Relaxed structures from a DFT study of SiH3 adsorbed on Ru/Si-terminated CsCl-type RuSi(110) precovered with 13.4 O per nm²

They can include metastable forms and reference structures, such as a clean host or a free molecule. Learned potentials proposed many of the starting structures, and made any amorphous part.

A slab (H3O13Ru32Si33), relaxed in rev-vdW-DF2 with the first 32 atoms held:
81
Lattice="10.1525 0 0 -3.3842 9.5719 0 0 0 25" pbc="T T F"
Ru 0.846 1.196 6
Si 3.384 1.196 6
Ru 5.922 1.196 6
Si 8.46 1.196 6
Si 0 3.59 6
Ru 2.538 3.59 6
Si 5.076 3.59 6
Ru 7.614 3.59 6
Ru -0.846 5.982 6
Si 1.692 5.982 6
Ru 4.23 5.982 6
Si 6.768 5.982 6
Si -1.692 8.375 6
Ru 0.846 8.375 6
Si 3.384 8.375 6
Ru 5.922 8.375 6
Si 0 0 8.072
Ru 2.538 0 8.072
Si 5.076 0 8.072
Ru 7.614 0 8.072
Ru -0.846 2.393 8.072
Si 1.692 2.393 8.072
Ru 4.23 2.393 8.072
Si 6.768 2.393 8.072
Si -1.692 4.786 8.072
Ru 0.846 4.786 8.072
Si 3.384 4.786 8.072
Ru 5.922 4.786 8.072
Ru -2.538 7.179 8.072
Si 0 7.179 8.072
Ru 2.538 7.179 8.072
Si 5.076 7.179 8.072
Ru 0.816 1.186 10.029
Ru 5.913 1.175 10.019
Ru 7.617 3.578 10.032
Ru -0.834 5.976 10.012
Ru 0.85 8.374 10.02
Ru 5.918 8.425 10.049
Si 8.398 1.265 10.147
Si -0.029 3.59 10.12
Ru 2.522 3.557 10.079
Si 5.087 3.617 10.111
Si 1.743 5.999 10.13
Ru 4.275 6.026 10.062
Si 6.843 5.959 10.135
Si 3.372 8.404 10.1
Si 3.365 1.137 10.204
Si -1.603 8.371 10.194
Ru 7.597 7.175 12.027
Ru -0.691 2.284 12.124
Ru 4.32 2.324 12.083
Ru 0.855 4.842 12.055
Ru 6.022 4.825 12.089
Ru 4.278 9.554 12.083
Ru 2.341 0.156 12.169
Ru 2.639 7.158 12.165
Si 6.732 9.359 12.2
Si 2.205 2.984 12.722
Si 5.047 6.939 12.673
O 5.869 3.069 13.021
O 0.824 6.633 13.008
O -0.725 4.104 13.086
O 2.644 8.96 13.136
Si -0.48 7.63 13.27
O 8.016 1.528 13.435
O 1.32 1.773 13.389
O 5.947 8.232 13.418
Si 4.816 0.453 13.627
Si 8.012 4.889 13.554
O 2.742 4.056 13.93
Si 3.213 5.654 14.01
O 4.903 5.787 13.97
O -1.524 6.431 14.033
Si 6.823 2.396 14.173
O 0.251 8.903 14.192
O 5.749 1.308 14.817
O 7.524 3.773 14.778
H 0.92 6.319 16.105
Si 2.402 6.481 16.059
H 2.773 7.921 16.166
H 3.036 5.701 17.163

A slab (H3O13Ru32Si33), relaxed in rev-vdW-DF2 with the first 32 atoms held:
81
Lattice="10.1525 0 0 -3.3842 9.5719 0 0 0 25" pbc="T T F"
Ru 0.846 1.196 6
Si 3.384 1.196 6
Ru 5.922 1.196 6
Si 8.46 1.196 6
Si 0 3.59 6
Ru 2.538 3.59 6
Si 5.076 3.59 6
Ru 7.614 3.59 6
Ru -0.846 5.982 6
Si 1.692 5.982 6
Ru 4.23 5.982 6
Si 6.768 5.982 6
Si -1.692 8.375 6
Ru 0.846 8.375 6
Si 3.384 8.375 6
Ru 5.922 8.375 6
Si 0 0 8.072
Ru 2.538 0 8.072
Si 5.076 0 8.072
Ru 7.614 0 8.072
Ru -0.846 2.393 8.072
Si 1.692 2.393 8.072
Ru 4.23 2.393 8.072
Si 6.768 2.393 8.072
Si -1.692 4.786 8.072
Ru 0.846 4.786 8.072
Si 3.384 4.786 8.072
Ru 5.922 4.786 8.072
Ru -2.538 7.179 8.072
Si 0 7.179 8.072
Ru 2.538 7.179 8.072
Si 5.076 7.179 8.072
Ru 5.951 1.218 10.025
Ru 7.615 3.591 10.033
Ru -0.83 5.988 10.016
Ru 0.789 1.147 10.061
Si 3.186 1.137 10.111
Si 0.005 3.6 10.105
Ru 2.563 3.555 10.101
Si 1.699 6.029 10.148
Ru 4.231 6.004 10.063
Si 6.839 6.001 10.109
Ru 0.848 8.435 10.056
Si 3.34 8.363 10.123
Ru 5.914 8.392 10.08
Si 8.355 1.247 10.242
Si 5.12 3.655 10.174
Si -1.667 8.354 10.19
Ru 4.491 1.66 11.973
Si 9.769 0.208 12.056
Ru -0.7 2.538 12.074
Ru 0.829 4.816 12.08
Ru 6.246 4.907 12.077
Ru 7.546 7.245 12.098
Ru 2.362 0.055 12.229
Ru 2.558 7.081 12.22
Ru 4.077 9.273 12.165
Si 5.056 6.991 12.29
Si 2.516 3.113 12.53
O 5.577 3.096 12.968
O 0.806 6.535 13.122
O 7.845 1.58 13.241
O 1.805 1.793 13.188
O -2.822 9.015 13.192
O -0.653 4.18 13.296
Si -0.466 7.54 13.445
O 2.72 8.608 13.615
Si 8.024 4.893 13.659
Si 4.93 0.194 13.814
O 3.059 4.078 13.777
O 5.072 6.018 13.773
Si 6.661 2.42 14.022
Si 3.42 5.686 13.964
O -1.584 6.465 14.177
O 0.218 8.808 14.353
O 7.397 3.736 14.748
O 5.711 1.3 14.839
Si 2.743 6.295 16.134
H 1.251 6.266 16.185
H 3.244 7.659 16.457
H 3.297 5.293 17.092

A slab (H3O13Ru32Si33), relaxed in rev-vdW-DF2 with the first 32 atoms held:
81
Lattice="10.1525 0 0 -3.3842 9.5719 0 0 0 25" pbc="T T F"
Ru 0.846 1.196 6
Si 3.384 1.196 6
Ru 5.922 1.196 6
Si 8.46 1.196 6
Si 0 3.59 6
Ru 2.538 3.59 6
Si 5.076 3.59 6
Ru 7.614 3.59 6
Ru -0.846 5.982 6
Si 1.692 5.982 6
Ru 4.23 5.982 6
Si 6.768 5.982 6
Si -1.692 8.375 6
Ru 0.846 8.375 6
Si 3.384 8.375 6
Ru 5.922 8.375 6
Si 0 0 8.072
Ru 2.538 0 8.072
Si 5.076 0 8.072
Ru 7.614 0 8.072
Ru -0.846 2.393 8.072
Si 1.692 2.393 8.072
Ru 4.23 2.393 8.072
Si 6.768 2.393 8.072
Si -1.692 4.786 8.072
Ru 0.846 4.786 8.072
Si 3.384 4.786 8.072
Ru 5.922 4.786 8.072
Ru -2.538 7.179 8.072
Si 0 7.179 8.072
Ru 2.538 7.179 8.072
Si 5.076 7.179 8.072
Ru 0.817 1.166 10.041
Ru 5.926 1.211 10.049
Ru 2.547 3.596 10.046
Ru 7.627 3.597 10.029
Ru -0.826 5.965 10.023
Ru 0.875 8.368 10.036
Si 8.445 1.21 10.09
Si -0.004 3.57 10.136
Si 5.12 3.566 10.142
Ru 4.212 5.946 10.078
Ru 5.871 8.323 10.055
Si -1.634 8.362 10.141
Si 3.367 8.427 10.105
Si 3.396 1.194 10.158
Si 1.632 6.038 10.232
Si 6.829 5.954 10.153
Si 3.048 4.958 12.045
Ru -2.534 7.235 12.035
Ru 2.47 0.037 12.132
Ru 7.666 0.08 12.084
Ru 9.248 2.36 12.116
Ru 0.751 4.618 12.138
Ru 5.855 4.864 12.107
Ru 4.281 2.388 12.151
Ru 2.854 7.324 12.217
Si 5.24 7.273 12.35
Si 0.127 0.112 12.823
O 0.967 6.58 13.029
O 7.625 1.805 13.148
O -1.031 4.142 13.07
O 4.109 4.272 13.123
O 2.587 1.787 13.206
O 2.661 9.132 13.152
Si 7.884 5.154 13.284
Si -0.29 7.582 13.255
O 6.033 8.389 13.535
Si 4.804 0.519 13.645
Si 1.176 2.532 13.551
Si 6.223 2.6 13.615
O -1.496 6.549 13.978
O 0.229 1.26 14.101
O 1.293 3.968 14.191
O 6.781 4.123 14.161
O 0.3 8.922 14.184
Si 3.628 6.767 14.623
O 5.546 1.558 14.764
H 4.993 6.216 14.903
H 2.609 5.793 15.093
H 3.515 8.074 15.33

A slab (O13Ru32Si32), relaxed in rev-vdW-DF2 with the first 32 atoms held:
77
Lattice="10.1525 0 0 -3.3842 9.5719 0 0 0 25" pbc="T T F"
Ru 0.846 1.196 6
Si 3.384 1.196 6
Ru 5.922 1.196 6
Si 8.46 1.196 6
Si 0 3.59 6
Ru 2.538 3.59 6
Si 5.076 3.59 6
Ru 7.614 3.59 6
Ru -0.846 5.982 6
Si 1.692 5.982 6
Ru 4.23 5.982 6
Si 6.768 5.982 6
Si -1.692 8.375 6
Ru 0.846 8.375 6
Si 3.384 8.375 6
Ru 5.922 8.375 6
Si 0 0 8.072
Ru 2.538 0 8.072
Si 5.076 0 8.072
Ru 7.614 0 8.072
Ru -0.846 2.393 8.072
Si 1.692 2.393 8.072
Ru 4.23 2.393 8.072
Si 6.768 2.393 8.072
Si -1.692 4.786 8.072
Ru 0.846 4.786 8.072
Si 3.384 4.786 8.072
Ru 5.922 4.786 8.072
Ru -2.538 7.179 8.072
Si 0 7.179 8.072
Ru 2.538 7.179 8.072
Si 5.076 7.179 8.072
Ru 0.814 1.172 10.039
Ru 5.934 1.169 10.017
Ru 7.62 3.573 10.019
Ru -0.847 5.97 10.014
Ru 4.213 6.003 10.038
Ru 0.847 8.368 10.035
Ru 2.499 3.544 10.077
Si -0.028 3.606 10.13
Si 5.092 3.632 10.075
Si 1.692 6.002 10.106
Si 6.812 5.994 10.147
Si 3.384 8.406 10.098
Ru 5.936 8.393 10.073
Si 3.411 1.169 10.195
Si 8.433 1.25 10.157
Si -1.602 8.39 10.18
Ru 2.458 0.161 12.142
Ru -0.686 2.299 12.136
Ru 4.316 2.419 12.063
Ru 0.878 4.858 12.079
Ru 5.965 4.942 12.125
Ru -2.5 7.217 12.054
Ru 2.587 7.244 12.084
Ru 4.343 9.545 12.123
Si -3.278 9.484 12.285
Si 2.145 2.917 12.743
O 6.087 3.007 12.767
Si 5.275 7.287 12.84
Si 3.735 5.243 12.944
O -0.773 4.146 13.055
O 0.894 6.637 13.069
O 2.602 9.022 13.052
Si -0.426 7.622 13.307
O 8.07 1.506 13.48
O 1.311 1.728 13.497
Si 4.798 0.516 13.572
Si 7.998 4.965 13.583
O 6.157 8.535 13.634
O 2.765 4.162 13.794
O 4.124 6.611 13.921
Si 6.842 2.425 14.101
O -1.466 6.459 14.1
O 0.256 8.957 14.164
O 5.71 1.396 14.736
O 7.476 3.81 14.749
